| Formula | Symmetry | Theory | Result |
|---|---|---|---|
| TaCrPt6 | #187 | MACE-MPA-0 (machine-learned potential) | C44 58.44 GPa; VRH Poisson's ratio 0.346; longitudinal acoustic velocity (polycrystalline average) 4.352 km s⁻¹; transverse wave speed cT in a polycrystalline solid 2.113 km s⁻¹; Debye temperature derived from elastic moduli 283.7 K |
| CoPtNi2 | #123 | rSCAN | DOS within ~0.2 eV of EF 0.920 states/eV per atom; electron spin polarization in an energy window around EF -66.41 %; largest on-site spin moment 2.070 Bohr magnetons |